Crystal & Case & Functional & Remark & Result \\
\hline
a-InGaZnO$_{4}$ with 6.9 surface OH sites per nm² & band of the rock of CH2 bonded to C and N (mixed with the rock of CH3 bonded to C; the lower in wavenumber of 2 such; 2 modes per cell) at the reacting site before the step O-SiH2(NEt2)* + H2O → O-SiH2(OH)* + HNEt2 (earlier: SiH2(NEt2)2 binds at O-H and loses NEt2 as HNEt2), cell area 1.2 nm² & DFT-PBEsol & not checked against measurements; one small patch, and a learned potential made the glass & out-of-plane IR intensity per cell 3.9 km/mol \\
amorphous oxide of Ga and Zn in the atomic ratio 1:2 & O atom (bonded to 1 Ga and 2 Zn at 1.82 to 1.98 Å), no defects, quench #6 & DFT-r2SCAN & such values missed their lab check; a learned potential made the glass; the sign means little, as η is near 1 & ¹⁷O quadrupole coupling constant (C_Q) 4.99 MHz; electric field gradient asymmetry parameter 0.97 \\
a single F adatom on monolayer WS2 & - & HSE06+D3(BJ)//r2SCAN+rVV10 & not checked against measurements & adsorption energy relative to the free atom (negative = bound) -1.051 eV \\
TaO(OH)$_{2}$–OTaO(OH)$_{2}$ + H2O (aqueous Ta–O cleavage, Ta$_{2}$O$_{5}$ cluster model) & +3 explicit H2O, pure H2O, hydrolysis & PBE0-D3(BJ)/SMD//B3LYP-D4 & this method missed its lab check; the metal has fewer neighbors than in many solids, so may react far more easily than its film; the metal may hold too few waters; ωB97M-V's barriers on metals are below measured ones; forms with a further bridge, which can be much lower, were left out & largest free energy barrier at 25 °C measured from the reactants or any preceding minimum 52.1 kJ/mol; log10 of the Eyring rate constant per bond (s⁻¹) in pure water at 25 °C 3.7 \\